Calculated properties

1. monoclinic CaCuO₂ in C2/m: r²SCAN+U 3d-projected electron count per Cu site in the occupied bands 9.2, barycentre of the filled part of the Cu 3d band referenced to the valence band edge Ev -3.62 eV, 2p-projected electron count per O site in the occupied bands 5.3, barycentre of the filled part of the O 2p band referenced to the valence band edge Ev -2.47 eV
2. tetragonal NiRu₅V₄ in P4/mmm, 99Ru Mössbauer spectroscopy: DFT-r2SCAN average isomer shift relative to Ru metal 0.04 mm/s
3. Pt9GaAl2 in P4/mmm: DFT-r2SCAN bulk elastic modulus 245 GPa
4. rhombohedral BaGaZn₂ in R-3m: DFT-r2SCAN D(EF) 0.66 per eV per atom
5. tetragonal FeNi₂Rh in I-4m2: DFT-r2SCAN Fe–Ni nearest-neighbor distance 2.55 Å, Fe–Rh nearest-neighbor distance 2.55 Å, dNN(Ni–Ni) 2.55 Å
6. tetragonal CoGaMnZn in I-42m: DFT-r2SCAN spontaneous magnetization 0.91 T, spin polarisation P(EF) -22 %
7. tetragonal O₆RuSr₂Ti in I4/m: DFT-r2SCAN electric field gradient (EFG) Vzz at strontium nuclei -1.02 ×10²¹ V/m², electric field gradient asymmetry η at the strontium nucleus 0.00, Sr quadrupolar coupling magnitude 7.53 MHz, highest Sr NQR frequency 1.25 MHz, electric field gradient (EFG) Vzz at titanium nuclei 0.20 ×10²¹ V/m², electric field gradient asymmetry η at the titanium nucleus 0.00
8. tetragonal CdMgTe₂ in I-42d: r²SCAN+rVV10 bandgap pressure coefficient αP 99.8 meV/GPa, computed derivative of the band gap with respect to ln V -4.04 eV, computed direct band gap deformation potential ∂Eg,dir/∂ln V -4.04 eV, K 40.5 GPa
9. BaYPuO6 in P-31c: r²SCAN+U electric field gradient (EFG) Vzz at barium nuclei -2.57 ×10²¹ V/m², electric field gradient asymmetry η at the barium nucleus 0.00, Ba quadrupolar coupling magnitude 14.7 MHz, highest Ba NQR frequency 7.34 MHz, electric field gradient (EFG) Vzz at yttrium nuclei 7.64 ×10²¹ V/m², electric field gradient asymmetry η at the yttrium nucleus 0.00
10. monoclinic Ba₂ClCsS₄Sn in P2₁/c: r²SCAN+rVV10 computed direct band gap deformation potential ∂Eg,dir/∂ln V -1.89 eV, K 32.9 GPa
11. antifluorite CoLi₆O₄: r²SCAN+U average net Bader charge per Li atom 0.87 e, average net Bader charge per Co atom 1.20 e, average net Bader charge per O atom -1.61 e
12. Rb6Mn2CrCl12 in I4/mmm: r²SCAN+U+rVV10 magnetic moment per atom 0.67 μB/atom
13. orthorhombic Mg₂PdZr in Cmcm: DFT-r2SCAN Zr 4d partial density of states at the Fermi level per eV per Zr atom 1.38, Pd 4d partial density of states at the Fermi level per eV per Pd atom 0.12
14. tetragonal Ge₂Rh₂Y in I4/mmm: DFT-r2SCAN elastic stiffness constant C11 226 GPa, elastic stiffness constant C12 110 GPa, elastic stiffness constant C13 102 GPa, elastic stiffness constant C33 228 GPa, elastic stiffness constant C44 71.1 GPa, elastic stiffness constant C66 99.9 GPa
15. rhombohedral BaCdO₈Se₂ in R-3: r²SCAN with spin–orbit coupling r2SCAN Eg w/ SOC 3.90 eV
16. BaTeSe in C2: r²SCAN+rVV10 shifted to the HSE06 gap computed onset energy in excess of the band gap Eg 0.28 eV, direct optical absorption onset E_onset at 10 μm⁻¹ 1.67 eV, limiting efficiency of a 0.5-micrometre-thick solar cell based on the direct absorption spectrum 26.6 %